Simulation summary

Q: What does rev-vdW-DF2 give for C-adatom-covered ε-TaN(101̄1) (N-terminated) (slab cell with a surface area of 1.12 nm²) (remark: not checked against measurements)?
A: The E_form per adsorbate (mean, 0.9 nm⁻², reference states CH₄(g), H₂(g)) is 1.76 eV and the E_form per adsorbate (mean, 3.6 nm⁻², reference states CH₄(g), H₂(g)) is 1.87 eV.